Formula  Space group  System  Method  Remark  Result
In3Cu2Co2Sb3  P3m1, #156  -  PBEsol  -  density of states within about 0.2 eV of the Fermi level 0.485 states/eV per atom; shear modulus (Hill average) 36.16 GPa; Young's modulus (Hill average) 96.01 GPa; elastic constant C11 138.2 GPa; elastic constant C12 82.61 GPa; elastic constant C13 67.35 GPa
HgBe4SSe4  R3m, #160  -  PET-MAD-S 1.6 (machine-learned potential)  without LO-TO splitting  top optical phonon 620 cm-1
Sn3Te4  R-3m, #166  with the lattice vectors of Pt3Te4  r2SCAN  -  calculated band gap 0.00 eV
VFeAs2  Pmc21  spins up-down-up-down  r2SCAN  doubtful  energy relative to the parallel start 22.85 meV per Fe atom